Calculated properties

| Crystal | System | Theory | Remark | Negative of the energy of occupied level 27 relative to vacuum, counted from the highest, degenerate levels grouped [eV] |
|---|---|---|---|---|
| gaseous SiCl3(OPh) | name: trichloro(phenoxy)silane | G0W0@ωB97X-D3(BJ)//ωB97X-D3(BJ) | not checked against measurements | 32.5 |